r2SCAN+rVV10 predicts that iron aluminum sulfide (FeAl2S4) (P-3m1, trigonal) has a formation enthalpy of -1.0 eV atom⁻¹.

DFT (r2SCAN) predicts that Ag2ZnSiTe4 (I-4) has a net spin moment of 0.0 Bohr magnetons per atom.

r2SCAN+rVV10 predicts that the (102) surface of Cd3ZnTe4 (I-42m) has an ionization potential (IP) of 5.5 eV.

hybrid DFT (HSE06) predicts that barium gallium selenide (BaGa2Se4) (Cccm, orthorhombic) has a calculated smallest direct gap of 2.98 eV, a density of 4.75 g/cc and a formation energy ΔEcp relative to the most competing phases of -43 meV atom⁻¹. Experiment gives BaGa2Se4 (Cccm) a density of 4.78 g/cm³ (SrAl2Se4 type, directly measured density).

Boltzmann equation in r2SCAN predicts that CaAl9HfO15(BO3) (P63/m, hexagonal) has a ratio of coherence conductivity κc to total lattice thermal conductivity κL at 300 K (BTE with the r2SCAN functional) of 19.30 %, a ratio of κL in the most conductive direction to that in the least conductive at 300 K (Boltzmann transport, r²SCAN) of 1.91, a κ_lat along the lowest-conductivity axis (T = 300 K, BTE, r²SCAN) of 4.13 W/(m·K), a mean phonon Γ/ω (r2SCAN, 300 K) of 1.3 % and a r²SCAN-calculated mean κph at 300 K of 5.38 W/(m·K).

Boltzmann equation in r2SCAN predicts that Zn2MoO4(TeO3) (P21, monoclinic) has a ratio of coherence conductivity κc to total lattice thermal conductivity κL at 300 K (BTE with the r2SCAN functional) of 25.58 %, a ratio of the largest to the smallest principal lattice thermal conductivity at 300 K calculated with r2SCAN of 1.29, a minimum over directions of the r2SCAN lattice thermal conductivity (LTC) at 300 K of 1.31 W/(m·K), a mean phonon Γ/ω (r2SCAN, 300 K) of 4.3 % and an orientation-averaged phonon thermal conductivity at 300 K from r²SCAN Boltzmann transport calculations of 1.45 W/(m·K).

hybrid DFT (HSE06) predicts that holmium yttrium oxide (HoY7O12) (I212121, orthorhombic) has a BTE-calculated a-axis lattice thermal conductivity κL at T = 300 K at the HSE06 level of 10.42 W/(m·K), a κ_lat along the b axis at 300 K from the phonon Boltzmann equation in HSE06 of 10.34 W/(m·K), a lattice thermal conductivity along the c axis at 300 K (BTE, HSE06) of 10.31 W/(m·K), a phonon mean free path at which the normalized cumulative κL reaches 0.5 (BTE with HSE06, T = 300 K) of 129.7 nm, a κL,avg (300 K, isotopically pure, BTE, HSE06) of 10.36 W/(m·K) and a Γ_4ph/Γ_total of heat-carrying phonons (HSE06, 300 K) of 1.92 %.

DFT (r2SCAN) gives Mg3SeS2 (P-3m1) (temperature: 300) a κL along the highest-κ direction at 300 K (r2SCAN, BTE) of 6.00 W/(m·K), an isotopically pure average lattice thermal conductivity at 300 K (r2SCAN, BTE) of 5.87 W/(m·K), a τ_4ph⁻¹/τ_tot⁻¹ for heat-carrying modes (r2SCAN-BTE, T = 300 K) of 12.2 %, a phonon mean free path at 50% cumulative lattice thermal conductivity at 300 K (BTE, r2SCAN) of 14.0 nm, a lattice thermal conductivity along the a axis at 300 K from the Boltzmann transport equation with r2SCAN of 6.00 W/(m·K) and a r2SCAN lattice thermal conductivity κL in the b direction at 300 K from the phonon Boltzmann equation of 6.00 W/(m·K).

DFT (r2SCAN) predicts that hafnium zirconium carbide (HfZr4C4) (I4/m, tetragonal) has a principal plasma energy ratio ħω_p,mid/ħω_p,max of 0.99, a planar-surface αs of 53 %, a luminous transmittance in daylight (10 nm film) of 30 %, a plasmonic quality factor −ε1/ε2 at 633 nm of 0.00, a spectral reflectance at 633 nm of 45 % and a polarization contrast in reflectance at 633 nm of 11 points.

rev-vdW-DF2 gives 1T-TiSe2 a formation enthalpy of -1.1 eV atom⁻¹.

DFT (r2SCAN) gives zirconium oxide (Zr3O2) (R-3c, rhombohedral) a formation enthalpy of -2.3 eV atom⁻¹.

DFT (r2SCAN) gives Ti2SiC (P63/mmc, hexagonal) a line resistivity at 8 nm linewidth and 300 K (square cross-section, r2SCAN with any spin-orbit coupling correction) of 26.3 micro-ohm cm, a Drude momentum relaxation time of electrons at 300 K in r2SCAN, with any spin-orbit coupling correction included of 12.3 fs, a phonon-limited resistivity at 77 K from the Ziman formula (r2SCAN, including any spin-orbit correction) of 1.92 micro-ohm cm, a plasma energy ħω_p calculated with r2SCAN, including any SOC shift of 4.74 eV, a (1/ρ)(dρ/dT) of the phonon-limited resistivity at 300 K in r2SCAN with any SOC correction of 0.413 % per K and a resistivity anisotropy ρ_max/ρ_min (r2SCAN, with any spin-orbit correction) of 1.11.

DFT (r2SCAN) predicts that copper platinum sulfide (CuPt2S4) (P2/m, monoclinic) has a cell volume per atom of 18 A^3/atom.

hybrid DFT (HSE06) gives TiGe2O6 (C2/c) (temperature: 300) a lattice thermal conductivity along the c axis at 300 K (BTE, HSE06) of 6.00 W/(m·K).

r2SCAN's bands fitted to HSE06's (with spin-orbit coupling) predicts that Cu2ZnSiS4 (Pmn21) (temperature: 300, bands: hse06, doping: 19) has an Eg used (HSE06+SOC, < 0 for band overlap) of 2.67 eV.

DFT (r2SCAN) gives CaAs2P (P-1, triclinic) (remark: without scattering by electrons) a lattice thermal conductivity along the a axis at 300 K from the Boltzmann transport equation with r2SCAN of 2.60 W/(m·K), a r2SCAN lattice thermal conductivity κL in the b direction at 300 K from the phonon Boltzmann equation of 3.18 W/(m·K), a κL along c at 300 K (r2SCAN-BTE) of 4.33 W/(m·K), an isotopically pure average lattice thermal conductivity at 300 K (r2SCAN, BTE) of 3.29 W/(m·K) and a κL along the highest-κ direction at 300 K (r2SCAN, BTE) of 4.38 W/(m·K).